Simulation summary

| Crystal | Symmetry | System | Functional | Median heat-carrier MFP [nm] | Median phonon group velocity (heat-carrying modes) [km/s] | Median lifetime of the phonons responsible for heat conduction [ps] |
|---|---|---|---|---|---|---|
| LaY₃Se₆ | P2₁/m | absolute temperature 300 K | r2SCAN+rVV10 | 22 | 2.1 | 11 |
| Li2SrGeS4 | I-42m | at 300 K | DFT-r2SCAN | 21 | 2.6 | 8.0 |
| hafnium oxide | Pbca | absolute temperature 600 K | DFT-r2SCAN | 16 | 2.9 | 5.2 |
| SrLaCrO₄ | I4mm | absolute temperature 300 K | r2SCAN+U | 36 | 3.5 | 8.5 |
| Zn₂TeO₅ | C2/c | absolute temperature 300 K | DFT-r2SCAN | 13 | 2.6 | 4.4 |
| Na2MnGe2Se6 | I4/mcm | at 300 K | r2SCAN+rVV10 | 19 | 1.7 | 8.8 |
| HgAs₂O₆ | P3̄1m | absolute temperature 600 K | DFT-r2SCAN | 4.9 | 2.8 | 1.3 |
| ZnMnS₂ | P3m1 | absolute temperature 300 K | DFT-r2SCAN | 190 | 2.4 | 85 |
| Ca₅MgS₆ | C2/m | absolute temperature 300 K | DFT-r2SCAN | 39 | 3.4 | 10 |
| Ag₂NiMnO₄ | P2/m | absolute temperature 600 K | r2SCAN+U | 14 | 3.5 | 4.4 |
| BiIn₂IrO₈ | Cmmm | absolute temperature 600 K | DFT-r2SCAN | 24 | 2.9 | 7.7 |
| Ta3B4 | Immm | at 600 K | DFT-r2SCAN | 50 | 3.1 | 17 |